Simulation summary

formula  space group  method  remark  result
SrZrN2  #166  G0W0 from r²SCAN  -  G0W0-corrected r2SCAN minimum direct band gap 1.69 eV; direct QP gap minus fundamental QP gap (G_0W_0 from r2SCAN) 0.53 eV
Ba4Cu2ZnMoO10  #42  a test of r²SCAN's magnetic order (no splitting calculated)  -  mean altermagnetic spin-splitting energy calculated with the HSE06 hybrid functional 0.000 eV
Pb2ZnF6  #14  HSE06  -  average volume per atom 14.9 A^3/atom
Ta7Co3  #191  r²SCAN  -  magnetic moment 0.00 μ_B/atom
Mn3Fe2Se6  #157  r²SCAN  -  maximum local magnetic moment 4.20 μB
EuPbBi2  #123  r²SCAN+rVV10  -  density ρ 10.62 g/cm³; energy relative to the most stable decomposition products 26 meV/atom; cohesive energy of the solid 3.19 eV per atom; total DOS at the Fermi energy 0.64 per eV per atom
NaNb2O4  Pnnm  r²SCAN+rVV10  -  magnetic moment 0.00 μ_B/atom
HfZn3Ga2  #123  r²SCAN  -  rigidity modulus 66 GPa; elastic modulus 163 GPa
ScHf2TiN5  #8  GGA-PBEsol  -  magnetic moment 0.00 μ_B/atom
LiAg2BiNiO5  C2/m  r²SCAN+U  -  heat of formation -1.03 eV per atom
Cs4Mn3Br12  #166  r²SCAN+U  the magnetic order is undecided  maximum local magnetic moment 4.52 μB; magnetization 0.24 T; absolute spin polarisation at the Fermi level 100 %; energy of the lowest non-ferromagnetic order relative to the ferromagnetic state 1 meV per magnetic atom
CaMn4Pd3O12  #204  GGA-PBE  -  density ρ 6.39 g/cm³; cohesive energy of the solid 4.69 eV per atom